PBEsol (partly with r2SCAN force constants) + T-matrix and Boltzmann transport predicts that a P-for-Si substitution (P_Si) in 3C-SiC (space group F-43m) (charge state +1, free-carrier scattering neglected, defect concentration 1 × 10²⁰ cm⁻³, T = 300 K, RTA) (remark: the same calculation in r2SCAN missed its lab check on dopants that give free carriers; the defect's scattering is probably a little low) has a phonon frequency (below which 50% of the heat is carried) of 5.1 THz and a phonon mean free path (below which 50% of the heat is carried) of 610 nm. HSE06 (partly with r2SCAN force constants) + T-matrix and Boltzmann transport predicts that a La-for-Al substitution (La_Al) in alpha-Al2O3 (space group R-3c) (neutral, La relaxed off-center, defect concentration 1 × 10²⁰ cm⁻³, 300 K, RTA) (remark: the same calculation in r2SCAN missed its lab check; may not be converged in the phonon mesh) has a phonon frequency (below which 50% of the heat is carried) of 4.9 THz and a phonon mean free path (below which 50% of the heat is carried) of 34 nm. HSE06 (partly with r2SCAN force constants) + T-matrix and Boltzmann transport predicts that Li at an interstitial site (Li_i) in GaAs (charge state +1, free-carrier scattering neglected, defect concentration 1 × 10²⁰ cm⁻³, T = 300 K, RTA) (remark: the same calculation in r2SCAN missed its lab check on dopants that give free carriers; the defect's scattering is probably a little low) has a phonon frequency (below which 50% of the heat is carried) of 1.6 THz and a phonon mean free path (below which 50% of the heat is carried) of 270 nm. r2SCAN + T-matrix and Boltzmann transport predicts that a Co-for-In substitution (Co_In) in InP (defect charge -1, spin moment 3 μ_B, concentration 1·10²⁰ cm⁻³, RTA solution at T = 300 K, neglecting scattering by free electrons and holes) (remark: this method missed its lab check on dopants that give free carriers; the defect's scattering is probably a little low; leaves out scattering by the defect's spin or reorientation) has a phonon frequency (below which 50% of the heat is carried) of 1.3 THz and a phonon mean free path (below which 50% of the heat is carried) of 590 nm.